DFT results

a lone Co adatom at a step of V(110) whose edge runs along a close-packed row was studied in transition-state theory on r2SCAN+rVV10 with PBEsol's prefactor (remark: this method missed its lab check on barriers; the adatom is metastable, as it's lower once it enters or rearranges the surface; the program warned about an electronic state; functionals disagree on its spin), where its k_terrace per path for hopping (T = 25 °C) equals 2.4e+08 s⁻¹, its k_terrace per path for hopping (T = 100 °C) equals 1.5e+09 s⁻¹, its k_terrace per path for hopping (T = 250 °C) equals 1.2e+10 s⁻¹ and its k_terrace per path for hopping (T = 400 °C) equals 3.9e+10 s⁻¹.
an isolated Ag adatom at the A-type step (square microfacet) of Ti(0001) was studied in transition-state theory on RPBE with PBEsol's prefactor (remark: the same calculation in r2SCAN+rVV10 missed its lab check on barriers; only a scale, as the barrier is under 3 kT), where its k_terrace per path for hopping (T = 25 °C) equals 2.4e+11 s⁻¹, its k_terrace per path for hopping (T = 100 °C) equals 3.5e+11 s⁻¹, its k_terrace per path for hopping (T = 250 °C) equals 5.4e+11 s⁻¹ and its k_terrace per path for hopping (T = 400 °C) equals 6.8e+11 s⁻¹.
an isolated Ag adatom at the A-type step (square microfacet) of Re(0001) was studied in transition-state theory on RPBE with r2SCAN+rVV10's prefactor (remark: the same calculation in r2SCAN+rVV10 missed its lab check on barriers; only a scale, as the barrier is under 3 kT), where its k_terrace per path for hopping (T = 100 °C) equals 9e+10 s⁻¹, its k_terrace per path for hopping (T = 250 °C) equals 1.9e+11 s⁻¹ and its k_terrace per path for hopping (T = 400 °C) equals 3e+11 s⁻¹.
Within transition-state theory on RPBE, a single Sn adatom at a close-packed step of Ni(100) (remark: the same calculation in r2SCAN+rVV10 missed its lab check on barriers) is found to have a k_terrace per path for hopping (T = 25 °C) of 49000 s⁻¹, a k_terrace per path for hopping (T = 100 °C) of 1.7e+06 s⁻¹, a k_terrace per path for hopping (T = 250 °C) of 9.2e+07 s⁻¹ and a k_terrace per path for hopping (T = 400 °C) of 8.6e+08 s⁻¹.
a single Pt adatom at a close-packed step of Ta(110) was studied in transition-state theory on r2SCAN+rVV10 with PBEsol's prefactor (remark: this method missed its lab check on barriers; the program warned about an electronic state; the slab's magnetism may be an artefact), where its k_terrace per path for hopping (T = 25 °C) equals 1.9 s⁻¹, its k_terrace per path for hopping (T = 100 °C) equals 440 s⁻¹, its k_terrace per path for hopping (T = 250 °C) equals 220000 s⁻¹ and its k_terrace per path for hopping (T = 400 °C) equals 6.9e+06 s⁻¹.
Within transition-state theory on RPBE, an isolated Fe adatom at the A-type step (square microfacet) of Co(0001) (remark: the same calculation in r2SCAN+rVV10 missed its lab check on barriers) is found to have a k_terrace per path for hopping (T = 25 °C) of 2.9e+10 s⁻¹ and a k_terrace per path for hopping (T = 100 °C) of 7e+10 s⁻¹.
Within transition-state theory on RPBE with r2SCAN+rVV10's prefactor, a lone Hf adatom at a step of W(110) whose edge runs along a close-packed row (remark: the same calculation in r2SCAN+rVV10 missed its lab check on barriers) is found to have a k_terrace per path for hopping (T = 25 °C) of 4500 s⁻¹, a k_terrace per path for hopping (T = 100 °C) of 230000 s⁻¹, a k_terrace per path for hopping (T = 250 °C) of 2e+07 s⁻¹ and a k_terrace per path for hopping (T = 400 °C) of 2.4e+08 s⁻¹.
Within transition-state theory on PBEsol, a single Mg atom adsorbed at the B step edge (triangular microfacet) of Pd(111) (remark: the same calculation in r2SCAN+rVV10 missed its lab check on barriers; the program warned about an electronic state; only a scale, as the barrier is under 3 kT) is found to have a k_terrace per path for hopping (T = 100 °C) of 2e+11 s⁻¹, a k_terrace per path for hopping (T = 250 °C) of 4.3e+11 s⁻¹ and a k_terrace per path for hopping (T = 400 °C) of 6.6e+11 s⁻¹.
an isolated W adatom at the A-type step (square microfacet) of Os(0001) was studied in transition-state theory on RPBE with r2SCAN+rVV10's prefactor (remark: the same calculation in r2SCAN+rVV10 missed its lab check on barriers), where its k_terrace per path for hopping (T = 25 °C) equals 1.9 s⁻¹, its k_terrace per path for hopping (T = 100 °C) equals 520 s⁻¹, its k_terrace per path for hopping (T = 250 °C) equals 310000 s⁻¹ and its k_terrace per path for hopping (T = 400 °C) equals 1.1e+07 s⁻¹.
Within transition-state theory on r2SCAN+rVV10, a single Sb adatom at a B step (with a triangular microfacet) of Ir(111) (remark: this method missed its lab check on barriers; the program warned about an electronic state) is found to have a k_terrace per path for hopping (T = 25 °C) of 4e+06 s⁻¹, a k_terrace per path for hopping (T = 100 °C) of 5.7e+07 s⁻¹, a k_terrace per path for hopping (T = 250 °C) of 1.2e+09 s⁻¹ and a k_terrace per path for hopping (T = 400 °C) of 6.3e+09 s⁻¹.
a single Nb atom adsorbed at the B step edge (triangular microfacet) of Au(111) was studied in transition-state theory on PBEsol with r2SCAN+rVV10's prefactor (remark: the same calculation in r2SCAN+rVV10 missed its lab check on barriers), where its k_terrace per path for hopping (T = 25 °C) equals 8e+09 s⁻¹, its k_terrace per path for hopping (T = 100 °C) equals 2.5e+10 s⁻¹ and its k_terrace per path for hopping (T = 250 °C) equals 9.3e+10 s⁻¹.
Within transition-state theory on r2SCAN+rVV10, a single Nb adatom at a close-packed step of Pt(100) (remark: this method missed its lab check on barriers; the adatom is metastable, as it's lower once it enters or rearranges the surface; the program warned about an electronic state) is found to have a k_terrace per path for hopping (T = 25 °C) of 6.9e-20 s⁻¹, a k_terrace per path for hopping (T = 100 °C) of 1.6e-13 s⁻¹, a k_terrace per path for hopping (T = 250 °C) of 3e-06 s⁻¹ and a k_terrace per path for hopping (T = 400 °C) of 0.031 s⁻¹.
an isolated Mo adatom at the A-type step (square microfacet) of Ag(111) was studied in transition-state theory on PBEsol with r2SCAN+rVV10's prefactor (remark: the same calculation in r2SCAN+rVV10 missed its lab check on barriers; the adatom is metastable, as it's lower once it enters or rearranges the surface; only a scale, as the barrier is under 3 kT), where its k_terrace per path for hopping (T = 25 °C) equals 1.6e+11 s⁻¹, its k_terrace per path for hopping (T = 100 °C) equals 2.4e+11 s⁻¹, its k_terrace per path for hopping (T = 250 °C) equals 3.7e+11 s⁻¹ and its k_terrace per path for hopping (T = 400 °C) equals 4.7e+11 s⁻¹.
Within transition-state theory on r2SCAN+rVV10, an isolated Cu adatom at the A-type step (square microfacet) of Zn(0001) (remark: this method missed its lab check on barriers; the adatom is metastable, as it's lower once it enters or rearranges the surface; only a scale, as the barrier is under 3 kT) is found to have a k_terrace per path for hopping (T = 100 °C) of 2.1e+11 s⁻¹, a k_terrace per path for hopping (T = 250 °C) of 4.2e+11 s⁻¹ and a k_terrace per path for hopping (T = 400 °C) of 6.2e+11 s⁻¹.
a single Bi atom adsorbed at the B step edge (triangular microfacet) of Ru(0001) was studied in transition-state theory on RPBE with PBEsol's prefactor (remark: the same calculation in r2SCAN+rVV10 missed its lab check on barriers; only a scale, as the barrier is under 3 kT), where its k_terrace per path for hopping (T = 400 °C) equals 7.5e+10 s⁻¹.